(CH3C5H4)Pt(CH3)3 adsorbed on a bare Al(111) slab, not dissociated, surface concentration 0.91E14 cm-2 / r2SCAN+rVV10 (remark: at best metastable, as a reacted form is lower in r2SCAN+rVV10) / E_def(surface) 0.00 eV / adsorbate deformation energy 0.01 eV / interaction energy between the distorted adsorbate and distorted surface -0.62 eV / nonlocal vdW term of the adsorption energy -0.39 eV
clean NiSi(010) (Pnma setting, b the shortest axis), C atom (bonded to 3 C) of intact adsorbed Ru(EtCp)2, adsorbate coverage of 0.44 per nm² / RPBE ΔSCF on r2SCAN+rVV10 geometries (remark: not checked against measurements; the thin slab distorts; the surface is metastable, as it has a lower form; partly dissociated, with a bond stretched by over 18%) / core-level C 1s binding-energy shift (relative to C bonded to 3 C and Ru in gaseous Ru(EtCp)2, after adding the adsorbate-free surface's work function) -1.32 eV
PbZrO3 (Pbam), W on Pb's site, on the 4h site with 8 O neighbours at a mean 2.73 Å / r²SCAN (remark: the spin is unsure) / no. of unpaired e⁻ (charge +4) 0.0 / no. of unpaired e⁻ (charge +2) 2 / no. of unpaired e⁻ (charge 0) 0.0 / no. of unpaired e⁻ (charge -1) 3 / no. of unpaired e⁻ (charge -2) 2 / no. of unpaired e⁻ (charge -4) 0.0
R3m-phase InGaZnO4 doped on the Zn site at Lu/(Lu + Zn) = 11.1 at.% (1.4×10²¹ Lu atoms/cm³), layered Ga/Zn ordering, periodically repeated neutral impurities, r2SCAN lattice of the pure host crystal, spin-orbit coupling not included / LAK on r2SCAN geometries (remark: the same calculation in HSE06 missed its lab check) / calculated doping-induced band gap change between the host-like band edges 0.180 eV
the aqueous cleavage of the Si-N bond of Si(NHSiH3)2F-NHSiH3 (a cluster model of silicon nitride) by water (helped by H3PO4), 3 further explicit waters, etchant at 1 mol/L, associative path / ωB97M-V/SMD//B3LYP-D4 (remark: this method missed its lab check) / electronic energy of the seventh transition state relative to the separated reactants (Si-N breaks) -27.6 kJ/mol
p(2×2)-O on Ir(111) at a quarter monolayer in fcc hollows, band of the skeletal bend at CH bonded to two C and Ir (mixed with the skeletal bend at Ir bonded to two C and 9 Ir; bend of CH bonded to two C and Ir; the highest in wavenumber of 4 such; 2 modes per cell) at the reacting site after the step RuCp2 → Ru(C5H5)* + C5H5*, 1.0 nm² supercell / r2SCAN+rVV10 (remark: such values missed their lab check in r2SCAN+rVV10; the product may have lower forms) / harmonic wavenumber of the lowest mode in the band 780 cm-1 / upper end of the band's harmonic frequency range 787 cm-1
boron phosphide (F-43m), Mn substituting for B at the B core of a 30° Shockley partial, Burgers vector 1/6⟨112⟩, line along ⟨110⟩, glide plane (111), core structure: glide set, with its core atoms paired along the line, one defect per 12.8 Å of line / HSE06 on r2SCAN geometries (remark: the same calculation in r2SCAN missed its lab check in Si) / dislocation binding energy with the Fermi level at the middle of the band gap, positive if attractive, defect charge -1 in the bulk and 0 at the dislocation core 1.80 eV / Eb to the dislocation (q = +1, Eb > 0 attractive) 2.53 eV / Eb to the dislocation (q = 0, Eb > 0 attractive) 1.86 eV
monoclinic zirconia, Mn substitutional on Zr, spin-2 center in the +1 charge state, symmetry close to C1 / DD-PBE0 on HSE06 geometries / total spin population on the Mn atoms 2.94 electrons / total spin population on the O atoms 1.06 electrons / total spin population on the Zr atoms 0.00 electrons
ferroelectric Pca2_1 Hf0.5Zr0.5O2(001) film sandwiched between Cr(110) electrodes under short-circuit conditions, monodomain ferroelectric 8 cation layers thick, bcc Cr strained to be commensurate with it, ordered cation sublattice, sharp interfaces, zero of polarization at cubic fluorite / LDA on r2SCAN+rVV10 geometries (remark: the same calculation in HSE06 missed its lab check; the electrode is strained by up to 5.4%) / electron SBH at the interface on the tail side of the polarization vector 1.35 eV / electron barrier Φe at the interface with positive bound polarization charge 1.63 eV / hole Schottky barrier height with polarization pointing away from the interface 2.65 eV / p-type SBH (polarization into the interface) 2.37 eV
the reactant complex of the gas-phase protolysis WOCl4 + CH3C(O)OH → WO(CH3C(O)O)Cl3 + HCl, singlet / ωB97M-V//ωB97X-D3(BJ) (remark: not checked against measurements) / enthalpy minus the summed enthalpies of the isolated reactants, all at 298 K -81.1 kJ mol⁻¹
amorphous Ga-Zn oxide (Ga:Zn = 1:2), O atom (bonded to 1 Ga and 3 Zn; 2.83 Å from the defect) at interstitial H (charge -1; as H on metal; nearest metals Zn at 1.6 Å, Zn at 1.6 Å, Ga at 3.0 Å, Zn at 3.5 Å and Zn at 3.6 Å) / HSE06 on r2SCAN geometries (remark: such values missed their lab check; a learned potential made the glass; usually not the lowest form at this charge; includes a lasting rearrangement of the glass) / ¹⁷O quadrupole coupling C_Q (eQV_zz/h) 3.09 MHz
O migration (outward) at ScSi(010) (Sc termination), c < a < b, 1.7 O nm⁻², lowest-energy site ≤ 2.15 Å deep to lowest-energy surface site / RPBE + harmonic transition-state theory on rescaled rev-vdW-DF2 geometries and vibrations (remark: not checked against measurements; run without spin, though it may be magnetic) / log₁₀ rate constant (s⁻¹) at 200 °C -0.2 / log₁₀ rate constant (s⁻¹) at 300 °C 2.1 / log₁₀ rate constant (s⁻¹) at 400 °C 3.7
MoO2I2* → MoO2I* + I* on Mo(321) already carrying 16.2 × 10¹⁴ B adatoms/cm², 1.11 nm² surface supercell / harmonic transition-state theory on RPBE//rev-vdW-DF2 (remark: the search may have missed a lower arrangement of the layer; no saddle was found on the path; may be too fast, as any rise to the separated fragments isn't counted) / log10 of the probability of reaction per surface impingement from the gas at 300 °C 0.0
a-InGaZnO4 terminated by OH at an areal density of 6.9 nm⁻², band of the Ga-F stretch of F bonded to Ga and W (mixed with the W-O stretch of OH bonded to Ga and W; one mode per cell) at the reacting site before the step O-WF5* + H2O → O-WF4(OH)* + HF (earlier: WF6 binds at O-H and loses F as HF), 1.2 nm² supercell / r2SCAN+rVV10 (remark: one small patch, and a learned potential made the glass) / average length of the stretching bonds 1.948 Å / bond-projected interatomic force constant in Cartesian coordinates 6.1 eV/Å² / portion of the band attributable to the stated motion 45 %
AlH(CH3) adsorbed on an Al/Ni-terminated NiAl(110) slab already carrying 3.0 Me-amd per nm², 1.64 nm² cell, Me-amd: N,N'-dimethylacetamidinate / rev-vdW-DF2 (remark: this method missed its lab check on clean surfaces; the clean surface's cell may differ in width) / ΔE_ads relative to the clean surface (positive = weaker adsorption) 0.07 eV
unsupported (-111) nanosheet comprising 6 cationic layers of m-HfO2 (P21/c), with 2 H2O taken up on each face, doped with 2 N for O and 1 O vacancy per 44 Å² cell, dopants in the second cation layer / LDA on r2SCAN+rVV10 geometries (remark: the same calculation in r2SCAN+rVV10 missed its lab check) / segregation energy relative to the middle of the film (negative if favorable) -0.057 eV per N
Os2Al3 (I4/mmm), suspended 0.63 nm diameter [110]-oriented nanowire, 10-atom Al6Os4 repeat unit, axial transport at 300 K / PBEsol on rescaled r2SCAN geometries (remark: not checked against measurements; functionals differ widely on its moments) / ballistic conductance G with a rigid -0.2 eV shift of the Fermi level 2.93 G₀ / ballistic conductance G with a rigid -0.1 eV shift of the Fermi level 3.00 G₀ / ballistic conductance G with a rigid +0.1 eV shift of the Fermi level 3.80 G₀ / ballistic conductance G with a rigid +0.2 eV shift of the Fermi level 3.69 G₀
amorphous oxide of In and Zn in the atomic ratio 1:1, O atom (bonded to 1 In and 3 Zn at 1.96 to 2.14 Å), defect-free, melt-quenched sample 5 / LAK on r2SCAN geometries (remark: such values missed their lab check; a learned potential made the glass) / ¹⁷O quadrupole coupling C_Q (eQV_zz/h) -1.77 MHz
aluminum and tantalum co-doped ZrO2, antipolar orthorhombic phase (Pbca), at 6.25% and 6.25% of cation sites, respectively, coherent with the (001) plane of the polar phase at -2% biaxial strain, in its own most stable orientation, one SQS supercell (Zr28Al2Ta2O64) / LDA (remark: not checked against measurements) / pseudocubic short-axis length 4.877 Å / intermediate pseudocubic lattice parameter 5.103 Å / length of the longest pseudocubic cell edge 5.178 Å
amorphous oxide of In and Zn in the atomic ratio 5:1, O atom (neighbours Zn at 1.92 Å (which has 4 O), In at 2.12 Å (5 O), In at 2.20 Å (6 O)), pristine structure from quench run 3, 1 eV line broadening, absolute energy scale set by the measured peak of ZnO / r2SCAN with half a core hole (remark: such values missed their lab check; a learned potential made the glass) / X-ray absorption onset E_onset at the O K edge (0.25 Mb criterion) 530.71 eV / center of gravity of the O K-edge absorption from 528 to 548 eV 538.58 eV / O K-edge XAS peak position (1st of 2 peaks) 532.7 eV / position of the 2nd of 2 oxygen K-edge absorption peaks 535.8 eV
monoclinic (P21/c) HfO2 with Sc on 9.38% of the cation sites and V on 9.38% of the cation sites, stress-free, one quasi-random Hf26Sc3V3O64 cell / r²SCAN (remark: not checked against measurements) / calculated VBM–CBM gap (counting any defect levels) 2.16 eV
Ga2O3 with an amorphous structure, one Kr atom / PBE0-D3(BJ) on r2SCAN+rVV10 geometries (remark: not checked against measurements; a learned potential made the glass; in some cells a lower path may be missing, or the barrier is only a lower bound for its path) / median Ea for permeation (highest transition state on the easiest route through the glass vs. the free gas, n = 5 cells) 4.78 eV / median diffusion activation energy ED (5 cells, maximum along the most favourable pathway through the glass, measured from the most stable site) 3.52 eV
the reaction Rh(cod)(Cp)* → Rh(cyclo[CCHCHCHCH])(cod)* + H* on Rh(100), cod: 1,5-cyclooctadiene / harmonic transition-state theory on rev-vdW-DF2 (remark: this method missed its lab check on barriers) / lg(k_fwd/s⁻¹) at 200 °C 6.4 / lg(k_fwd/s⁻¹) at 300 °C 7.5 / lg(k_fwd/s⁻¹) at 400 °C 8.3 / log10 of the probability of reaction per surface impingement from the gas at 300 °C 0.0
tungsten diselenide, primary knock-on tungsten atom, 2H stacking, 6 Se nearest neighbours, 0 K, 150-atom cell with r2SCAN+rVV10 lattice parameters, initial velocity roughly 3° from [10-10], at 65° to a bond, line of flight passing 1.5 Å from the W atom 2.9 Å ahead, individual trajectory for a 29.7 eV recoil / r2SCAN molecular dynamics / PKA kinetic energy at t = 9.12 fs 27.42 eV / PKA kinetic energy at t = 13.35 fs 25.41 eV / PKA kinetic energy at t = 20.03 fs 22.44 eV / PKA kinetic energy at t = 29.56 fs 18.55 eV / PKA kinetic energy at t = 44.22 fs 7.72 eV / PKA kinetic energy at t = 65.75 fs 0.92 eV
anatase titanium dioxide, N substitutional on O, μ_tot(q = +6) = 1 μB, μ_tot(q = +5) = 0 μB, q = +6 in a metastable atomic configuration / HSE06 (remark: it has rearranged away from the named sites; one charge is never the lowest (negative U); an unsure charge correction; the carrier changes its orbital on the way; from an extrapolated curve; such barriers missed their lab check, and real ones can be far lower) / classical barrier for electron capture at charge state +6 (configuration-coordinate diagram) 0.59 eV / Marcus barrier height for electron trapping at the defect with charge +6 0.88 eV
Na/Sc co-substituted ZnO in the layered hexagonal phase, kept flat, with cation-site fractions of 8.33% and 8.33%, respectively, relaxed lattice parameters and positions (zero stress), one Zn40Na4Sc4O48 SQS, no configurational averaging / r2SCAN+rVV10 (remark: not checked against measurements) / energy difference from the wurtzite phase, E − E_wurtzite 46.7 meV per formula unit
cubic boron arsenide, Ge substitutional on B, net magnetization 0 μB (q = +1), 1 μB (q = 0) / DD-r2SCAN / (+1/0) donor level above the valence band 1.80 eV / (+1/0) donor level below the conduction band 0.08 eV
C (Fd-3m), Be on C's site, charge 0, spin 1, about Cs symmetry / DD-PBE0 on HSE06 geometries (remark: such values missed their lab check; not corrected for spin contamination; D's sign means little) / DSS 2102 MHz / magnitude of the transverse zero-field splitting from dipolar spin-spin coupling alone 624 MHz
inward diffusion of Cl at the Si-terminated TaSi2(10-12) surface, 1.0 Cl atoms/nm², from its most stable site up to 2.15 Å deep to that 2.15 to 4.3 Å deep / RPBE on rescaled rev-vdW-DF2 geometries (remark: not checked against measurements; a host atom moved far off its site; metastable, as a structure with a displaced host atom lies over 1 eV lower; the saddle leads to a state with a displaced host atom; not the effective barrier, as the route passes a lower minimum that would trap the atom) / transition-state energy relative to the initial state, excluding zero-point energy 1.51 eV
polar orthorhombic Hf0.5Zr0.5O2 (space group 29) with cation-site Ba at 3.12% and compensating O vacancies on 1.56% of the O sublattice, coherent with the (111) plane of the polar phase at +3% biaxial strain, in its own most stable orientation, one SQS supercell (Zr16Hf15BaO63) / r²SCAN (remark: not checked against measurements) / energy relative to the polar orthorhombic Pca2_1 film 0.0 meV per formula unit
amorphous Ga-Zn oxide (Ga:Zn = 1:5), O atom (neighbours Zn at 1.94 Å (which has 4 O), Zn at 2.02 Å (4 O), Zn at 2.07 Å (4 O), Zn at 2.10 Å (4 O), Zn at 2.28 Å (5 O); 2.67 Å from the defect) at interstitial H (charge -1; as H on metal; nearest metals Zn at 1.7 Å, Zn at 1.8 Å, Zn at 2.8 Å, Zn at 3.3 Å and Zn at 3.4 Å) / r²SCAN (remark: such values missed their lab check; a learned potential made the glass; usually not the lowest form at this charge) / ¹⁷O quadrupole coupling C_Q (eQV_zz/h) 1.41 MHz / quadrupole asymmetry parameter η 0.55
F-43m AlAs with [Si_Al] = 1.4×10²¹ cm⁻³ (6.25% of Al sites), neutral dopants in a periodic supercell, undoped r2SCAN lattice parameters, without SOC / TASK on r2SCAN geometries (remark: not checked against measurements) / VBM energy of the doped crystal relative to the pristine VBM, after alignment at the host cores -0.054 eV / Bloch character retained by the valence band edge 99 % / Si character at the top of the valence band 0.7 % / EC(doped) − EC(undoped) with the host cores aligned -0.157 eV / unfolded spectral weight of the conduction band minimum 98 % / CBM weight on Si 8.2 %